crystal; space group; system; theory; remark; result; measured
Ti3Co3Al2; #155; -; r2SCAN meta-GGA; -; "density 5.796 g/cm³; mean distance to the nearest neighbour 2.460 Å; lattice constant a 6.951 Å; lattice constant c 7.690 Å; mean distance from the Ti site to its 12 nearest neighbours 2.708 Å"; -
Fe2Sn; #164; (11-20)-layered antiferromagnetic order; DFT (PBEsol); -; "density 9.376 g/cm³; mean distance to the nearest neighbour 2.526 Å"; -
In2Ga4P3Sb3; #156; -; r2SCAN meta-GGA; -; "density 5.080 g/cm³; mean distance to the nearest neighbour 2.493 Å; lattice constant a 4.198 Å; lattice constant c 20.70 Å; mean distance from the Ga site to its 4 nearest neighbours 2.528 Å"; -
IrCo2CuAl4; #166; -; r2SCAN meta-GGA; doubtful: the cells may be in different spin or electronic states, so their differences needn't come from the stated change; "density 8.136 g/cm³; mean distance to the nearest neighbour 2.506 Å; lattice constant a 4.111 Å; lattice constant c 20.15 Å; mean distance from the Cu site to its 8 nearest neighbours 2.506 Å"; -
FrLiHgS2; #119; -; HSE06 hybrid DFT; -; "density 6.124 g/cm³; mean distance to the nearest neighbour 2.812 Å; lattice constant a 4.292 Å; lattice constant c 14.56 Å; mean distance from the S site to its 4 nearest neighbours 2.575 Å"; -
Mg2Zr3O8; #12; -; r2SCAN meta-GGA; -; "density 4.452 g/cm³; mean distance to the nearest neighbour 2.058 Å; lattice constant a 9.959 Å; lattice constant b 6.269 Å; lattice constant c 5.469 Å; β of the conventional cell 100.3 °"; -
Cu2SnTe3; #11; -; rev-vdW-DF2; -; "density 6.585 g/cm³; mean distance to the nearest neighbour 2.691 Å; lattice constant a 7.391 Å; lattice constant b 4.124 Å; lattice constant c 10.55 Å; β of the conventional cell 99.77 °"; Cu2SnTe3 (phase not stated): density = 6.23 g/cm³ (directly measured, not X-ray)
BeCu2ZrS4; #5; -; HSE06 hybrid DFT; -; "density 3.952 g/cm³; mean distance to the nearest neighbour 2.209 Å"; -
Sc4RhCo2Ag; R-3m; -; r2SCAN meta-GGA; -; "density 6.367 g/cm³; mean distance to the nearest neighbour 2.715 Å; lattice constant a 4.537 Å; lattice constant c 22.32 Å; mean distance from the Ag site to its 8 nearest neighbours 2.821 Å"; -
Ru8GaGe2; #71; -; r2SCAN meta-GGA; -; "density 11.06 g/cm³; mean distance to the nearest neighbour 2.463 Å; lattice constant a 4.096 Å; lattice constant b 6.808 Å; lattice constant c 11.03 Å; mean distance from the Ru site to its first shell of neighbours 2.729 Å"; -
OsFeNi4; #47; -; DFT (PBEsol); -; "density 11.93 g/cm³; mean distance to the nearest neighbour 2.463 Å; lattice constant a 2.522 Å; lattice constant b 3.562 Å; lattice constant c 7.456 Å; mean distance from the Os site to its 12 nearest neighbours 2.519 Å"; -
YTe; #187; -; r2SCAN meta-GGA; -; "density 6.066 g/cm³; mean distance to the nearest neighbour 3.119 Å; lattice constant a 4.115 Å; lattice constant c 4.041 Å; mean distance from the Y site to its 6 nearest neighbours 3.119 Å"; -
CaRh3Si2; #191; -; r2SCAN meta-GGA; -; "density 6.975 g/cm³; mean distance to the nearest neighbour 2.542 Å; lattice constant a 5.580 Å; lattice constant c 3.575 Å; mean distance from the Si site to its 6 nearest neighbours 2.406 Å"; -
TiMo3Co8; #156; -; DFT (PBEsol); -; "density 9.644 g/cm³; mean distance to the nearest neighbour 2.418 Å; lattice constant a 4.615 Å; lattice constant c 7.534 Å; mean distance from the Mo site to its 16 nearest neighbours 2.733 Å"; -
Ru2RhNi2Ti5; R-3m; -; r2SCAN meta-GGA; -; "density 7.770 g/cm³; mean distance to the nearest neighbour 2.528 Å; lattice constant a 4.280 Å; lattice constant c 26.74 Å; mean distance from the Ti site to its first shell of neighbours 2.804 Å"; -
BaAgZn6; #123; -; DFT (PBEsol); doubtful; "density 6.647 g/cm³; mean distance to the nearest neighbour 2.698 Å; lattice constant c 7.925 Å; mean distance from the Zn site to its 5 nearest neighbours 2.612 Å"; -
Ag2NiAu9; #12; -; DFT (PBEsol); -; "density 17.27 g/cm³; mean distance to the nearest neighbour 2.806 Å; lattice constant c 4.965 Å; β of the conventional cell 90.34 °; mean distance from the Ni site to its 12 nearest neighbours 2.822 Å"; -
CoNi7B4; #35; -; r2SCAN meta-GGA; -; "density 8.318 g/cm³; mean distance to the nearest neighbour 2.109 Å; lattice constant a 4.198 Å; lattice constant b 6.998 Å; lattice constant c 6.973 Å; mean distance from the Co site to its 15 nearest neighbours 2.446 Å"; -
Y2ScRu9; #166; -; r2SCAN meta-GGA; -; "density 9.255 g/cm³; mean distance to the nearest neighbour 2.674 Å; lattice constant a 5.184 Å; lattice constant c 26.19 Å; mean distance from the Ru site to its first shell of neighbours 2.621 Å"; -
SnWS3Se; #12; -; r²SCAN+D3(BJ); -; "density 6.117 g/cm³; mean distance to the nearest neighbour 2.457 Å; lattice constant a 24.87 Å; lattice constant b 3.402 Å; lattice constant c 6.320 Å; β of the conventional cell 104.1 °"; -
rock-salt GaN; #225; +1.5% biaxial strain parallel to (110); HSE06 hybrid DFT; -; "density 7.285 g/cm³; mean distance to the nearest neighbour 2.114 Å; shortest distance from Ga to its first shell of neighbours 2.114 Å; longest distance from Ga to its first shell of neighbours 2.136 Å; strain normal to the (110) plane -0.622 %"; unstrained GaN (P63mc): density = 6.1 g/cm³ (298 K)
Nb2TaVSn4Sb4; #107; -; r2SCAN meta-GGA; -; "density 8.851 g/cm³; mean distance to the nearest neighbour 2.870 Å; lattice constant a 5.574 Å; lattice constant c 16.66 Å; mean distance from the Sn site to its 8 nearest neighbours 2.860 Å"; -
InMgSb; #160; -; r2SCAN meta-GGA; -; "density 5.227 g/cm³; mean distance to the nearest neighbour 2.970 Å; lattice constant a 4.448 Å; lattice constant c 29.03 Å; mean distance from the Mg site to its 6 nearest neighbours 3.040 Å"; -
InB3AsSb3; #38; -; r2SCAN meta-GGA; -; "density 5.849 g/cm³; mean distance to the nearest neighbour 2.260 Å; lattice constant a 3.850 Å; lattice constant b 7.783 Å; lattice constant c 11.13 Å; mean distance from the B site to its 4 nearest neighbours 2.321 Å"; -